## baddeleyite-type hafnium dioxide, Ca substituting for Hf next to a F interstitial (Ca_{Hf}–F_{i}), net spin 1 μB at charge -2 and 0 μB at charge -3, in a metastable form at charge -3
DD-r2SCAN results
remark: one charge is never the lowest (negative U)
(2-/3-) CTL above the VBM: 2.80 eV
(2-/3-) CTL below the CBM: 3.78 eV

## F-43m BAs containing 5.7×10²⁰ cm⁻³ of C_As defects (1.56% of As sites), periodic array of neutral dopants, at the undoped r2SCAN lattice, no spin-orbit coupling
HSE06 on r2SCAN geometries results
remark: not checked against measurements
p/N_A: 1
theoretical band gap E_g of the undoped host: 1.826 eV